r2SCAN meta-GGA gives KCuO [I4/mmm] (on the lattice of RbCuO) (remark: doubtful) a hole effective mass mh* harmonically averaged over directions of 5.348 m0.

DFT (PBEsol) gives Sc3In2N5 [R-3m] (-3.6% uniaxial strain parallel to [0001]) a hole effective mass mh* harmonically averaged over directions of 0.590 m0, an E_strain of 16.05 meV atom⁻¹ and a uniaxial stress (+ tensile, − compressive) of -11.78 GPa.

PBE+D3(BJ) gives BiSbSTe2 [R3m] (under biaxial strain of +2% in the (0001) plane) a hole effective mass mh* harmonically averaged over directions of 0.138 m0, an E_strain of 5.272 meV atom⁻¹ and a mean in-plane stress (negative in compression) of 1.409 GPa.

GLLB-SC gives cubic strontium titanium oxide [Pm-3m] (under biaxial strain of -3% in the (111) plane) a hole effective mass mh* harmonically averaged over directions of 1.403 m0.

r2SCAN meta-GGA predicts that RbScO2 [P63/mmc] (-4.5% biaxial strain in the (0001) plane) has a hole effective mass mh* harmonically averaged over directions of 1.246 m0, an E_strain of 57.66 meV atom⁻¹ and a mean in-plane stress (negative in compression) of -15.24 GPa.

optB88-vdW predicts that Pb4Sn2P2O13 [Imm2] has a hole effective mass mh* harmonically averaged over directions of 0.937 m0.

WC predicts that Hf3SnO8 [P-4m2] (remark: doubtful) has a hole effective mass mh* harmonically averaged over directions of 1.504 m0.

DFT-LDA predicts that B2CS [P3m1] (remark: doubtful: it relaxed to a cell whose proportions differ from the given one's by over 8%) has a hole effective mass mh* harmonically averaged over directions of 0.527 m0, an arithmetic mean of the Voigt and Reuss shear moduli of 176.7 GPa, a Hill Young's modulus EH of 396.1 GPa, an elastic stiffness c11 of 571.8 GPa and an elastic stiffness c12 of 64.55 GPa.

PBE+D3(BJ) gives CaB2I8 [P-3m1] a hole effective mass mh* harmonically averaged over directions of 1.053 m0.

DFT (PBEsol) gives Hg4Te2SeS [Cm] a hole effective mass mh* harmonically averaged over directions of 1.193 m0.

r2SCAN meta-GGA predicts that Pb2SSe [P4/nmm] ((001) biaxial strain, ε∥ = +1.5%, ε⊥ = 0) has a hole effective mass mh* harmonically averaged over directions of 0.162 m0, an E_strain of 5.458 meV atom⁻¹ and a mean in-plane stress (negative in compression) of 2.035 GPa.

vdW-DF-cx gives PbSrHfSnO6 [Pmmm] (at 9 GPa) a hole effective mass mh* harmonically averaged over directions of 0.593 m0.